First-principles data

Ir2SnGeSe8 [P-1] | rVV10 (remark: doubtful: the cell and its end members may not have kept one structure) | alloy formation enthalpy from the C2/m parent compounds IrSnSe4 and IrGeSe4: 5.054 meV/atom